Simulation summary

Crystal  Symmetry  System  Method  Result
Ti3TaC4  Cmmm, orthorhombic  -  SCAN+rVV10  D(E) averaged from about 0.2 eV below to about 0.2 eV above E_F 0.212 states/eV per atom
SnCu2Te3  Imm2, orthorhombic  biaxially strained by -0.8% in the (001) plane  LAK  D(E) averaged from about 0.2 eV below to about 0.2 eV above E_F 0.065 states/eV per atom
Ga3Pd2La  P6/mmm, hexagonal  -  HSE06  D(E) averaged from about 0.2 eV below to about 0.2 eV above E_F 0.333 states/eV per atom
SnZnMg  P63mc, hexagonal  -  PBEsol  D(E) averaged from about 0.2 eV below to about 0.2 eV above E_F 0.266 states/eV per atom; Voigt–Reuss–Hill shear modulus 21.89 GPa; Hill-averaged Young's modulus 58.01 GPa; c11 89.94 GPa; c12 60.04 GPa; c13 27.84 GPa
Zn2Pd2La4BC  I4/mmm, tetragonal  under uniaxial strain of +2.4% in the [100] direction, other dimensions fixed  optB88-vdW  D(E) averaged from about 0.2 eV below to about 0.2 eV above E_F 0.690 states/eV per atom
CuRuAl2  Fm-3m, cubic  fixed Ti2RuCu cell  LDA  D(E) averaged from about 0.2 eV below to about 0.2 eV above E_F 0.417 states/eV per atom; ⟨v_F⟩ 6.735 10⁵ m/s
NbTiCN  P4/mmm, tetragonal  fixed ZrNbCN cell  LDA  D(E) averaged from about 0.2 eV below to about 0.2 eV above E_F 0.427 states/eV per atom; ⟨v_F⟩ 6.594 10⁵ m/s
Hf3Si2  P4/mbm, tetragonal  biaxially strained by -1% in the (001) plane  revTPSS  D(E) averaged from about 0.2 eV below to about 0.2 eV above E_F 0.691 states/eV per atom